DFT results

We ran LAK ΔSCF on r2SCAN geometries on an O atom (neighbours Ga at 1.83 Å (which has 4 O), In at 2.08 Å (6 O), In at 2.14 Å (5 O), In at 2.34 Å (6 O); 2.61 Å from the defect) at interstitial H (charge -1; as H on metal; nearest metals In at 2.0 Å, In at 2.0 Å, Zn at 2.6 Å, Zn at 3.0 Å and Ga at 3.2 Å) in amorphous In-Ga-Zn-O (In:Ga:Zn = 5:1:3) (remark: not checked against measurements; a learned potential made the glass; usually not the lowest form at this charge; without the cell's charged background, about 0.2 eV higher per unit of positive charge) and found that its O 1s core-level shift (CLS) from the mean O binding energy in the pristine film is 0.13 eV.

We ran PBEsol ΔSCF on r2SCAN+rVV10 geometries on an O atom (in a molecule with no bond to the surface; bonded to C; one of 3 alike) of intact adsorbed tricarbonyl(2,3-dimethylbutadiene)ruthenium on hydroxyl-terminated α-Al$_{2}$O$_{3}$(0001) at a bridging OH coverage of 15.3 nm⁻² (coverage 0.73 per nm²) (remark: not checked against measurements) and found that its core-level O 1s binding-energy shift (relative to O bonded to C in gaseous Ru(dmbd)(CO)3) is -1.22 eV.

When the (H$_{\mathrm{i}}$ + Hf$_{\mathrm{La}}$) complex in hexagonal lanthanum oxide (charge 0, on the O site with 4 La at 2.37 to 2.45 Å, atom: O with 1 Hf at 2.18 Å and 4 La at 2.67 to 2.79 Å, 2.2 Å from the defect) is calculated with r2SCAN ΔSCF (remark: such values missed their lab check), the ΔE$_{B}$(O 1s) relative to the same site in the perfect lattice is 0.47 eV, the O 1s BE shift referenced to the mean over O sites in the pristine host is 0.21 eV, the O 1s initial-state CLS vs. the equivalent site in defect-free bulk is 0.33 eV and the final-state contribution to the O 1s core-level shift relative to the same site in the perfect crystal is 0.14 eV.

We ran HSE06 ΔSCF on r2SCAN+rVV10 geometries on an O atom (bonded to P of the surface) of reacted N2O (split into N2 (with no bond to the surface) and O (on P)) on bare InP(110) surface (coverage 0.68 per nm²) (remark: not checked against measurements; other products may be lower) and found that its O 1s binding energy shift relative to O bonded to N in gas-phase N$_{2}$O is -7.81 eV.

We ran HSE06 ΔSCF on r2SCAN+rVV10 geometries on an O atom (in a molecule with no bond to the surface; bonded to C; one of 2 alike) of intact adsorbed RuCpEt(CO)2 on silanol-terminated SiO$_{2}$ (α-cristobalite, (101) face) with 4.9 single ≡Si–OH sites per nm² (coverage 0.61 per nm²) (remark: not checked against measurements) and found that its core-level O 1s binding-energy shift (relative to O bonded to C in gaseous RuCpEt(CO)2) is 0.26 eV.

When an O atom (neighbours Zn at 2.04 Å (which has 5 O), Zn at 2.04 Å (5 O), In at 2.11 Å (5 O), In at 2.13 Å (6 O)) in amorphous In-Ga-Zn-O (In:Ga:Zn = 2:1:2) (defect-free, quenched sample 5) is calculated with HSE06 ΔSCF on r2SCAN geometries (remark: not checked against measurements; a learned potential made the glass), the O 1s core-level shift (CLS) from the mean O binding energy in the pristine film is -0.10 eV.

We ran HSE06 ΔSCF on r2SCAN geometries on an O atom (neighbours Ga at 1.82 Å (which has 4 O), Ga at 1.86 Å (4 O), In at 2.23 Å (6 O); 2.54 Å from the defect) at an O vacancy with one H 2.3 Å away (charge +1; as H on metal; the missing O was bonded to 1 In, 1 Ga and 2 Zn; the metals nearest to the vacant site are Ga at 2.0 Å, Zn at 2.2 Å, Zn at 2.4 Å, In at 3.0 Å and Ga at 3.1 Å) in InGaZnO$_{4}$ in the amorphous phase (remark: not checked against measurements; a learned potential made the glass; without the cell's charged background, about 0.2 eV higher per unit of positive charge) and found that its O 1s core-level shift (CLS) from the mean O binding energy in the pristine film is 0.54 eV.

We ran LAK ΔSCF on r2SCAN geometries on an O atom (neighbours Zn at 2.04 Å (which has 4 O), In at 2.17 Å (5 O), In at 2.18 Å (5 O), In at 2.50 Å (5 O); 2.21 Å from the defect) at an O vacancy (charge +2; the missing O was bonded to 3 In and 1 Zn; nearest metals Zn at 2.1 Å, In at 2.4 Å, In at 2.5 Å, In at 3.0 Å and Zn at 3.7 Å) in amorphous ternary oxide containing indium and zinc in a mole ratio of 2 to 1 (remark: not checked against measurements; a learned potential made the glass; includes a lasting rearrangement of the glass; without the cell's charged background, about 0.2 eV higher per unit of positive charge) and found that its O 1s core-level shift (CLS) from the mean O binding energy in the pristine film is 0.15 eV.

We ran LAK ΔSCF on r2SCAN geometries on the O atom (of those within 4 Å) whose 1s level changes most at interstitial H (charge -1) in Ga$_{2}$O$_{3}$ in the amorphous phase (remark: not checked against measurements; a learned potential made the glass; without the cell's charged background, about 0.2 eV higher per unit of positive charge; some sites aren't minima in HSE06; some sites include a lasting rearrangement of the glass; most sites probably have a lower form) and found that its O 1s ⟨ΔE$_{b}$⟩ over 33 sites (zero at the mean O binding energy of the film without defects) is -0.42 eV, its minimum ΔE$_{B}$(O 1s) over 33 sites, referenced to the mean for O in the defect-free film is -1.40 eV and its O 1s core-level binding energy shift relative to the O average in the defect-free film (maximum over 33 sites) is 0.60 eV.

We ran HSE06 ΔSCF on r2SCAN+rVV10 geometries on an O atom (in C11H10Co2O5; bonded to C; one of 3 alike) of the adsorbed product of the step CCTBA → CO* + C11H10Co2O5* (CCTBA dissociates at its Co-C bond) on bare monoclinic HfO2(-111) (coverage 0.76 per nm²) (remark: not checked against measurements; the product may have lower forms; less sure, as electrons probably drifted into a level that the hole pulls down) and found that its core-level O 1s binding-energy shift (relative to O bonded to C in gaseous CCTBA) is -0.63 eV.

When the (Si$_{\mathrm{Y}}$ + Hf$_{\mathrm{Y}}$) complex in cubic yttrium oxide (charge -2, on the Y site with 6 O at 2.25 to 2.33 Å and the Y site with 6 O at 2.28 Å, atom: O with 1 Hf at 1.95 Å and 2 Y at 2.19 to 2.34 Å, 2.0 Å from the defect) is calculated with r2SCAN ΔSCF (remark: such values missed their lab check), the O 1s binding energy shift with respect to the pristine bulk is -1.17 eV, the O 1s BE shift due to initial-state effects, relative to the perfect lattice is -1.05 eV and the ΔE$_{B}$(O 1s) due to final-state effects (vs. the pristine host) is -0.12 eV.

When an O atom (neighbours In at 1.99 Å (which has 4 O), In at 2.02 Å (5 O), Ga at 2.05 Å (5 O); 2.85 Å from the defect) at an O vacancy (charge +2; the missing O was bonded to 1 In and 2 Ga; nearest metals Ga at 2.4 Å, In at 2.5 Å, Ga at 2.5 Å, In at 3.1 Å and Ga at 3.6 Å) in amorphous ternary oxide containing indium and gallium in a mole ratio of 1 to 2 is calculated with LAK ΔSCF on r2SCAN geometries (remark: not checked against measurements; a learned potential made the glass; includes a lasting rearrangement of the glass; without the cell's charged background, about 0.2 eV higher per unit of positive charge), the O 1s core-level shift (CLS) from the mean O binding energy in the pristine film is -0.33 eV.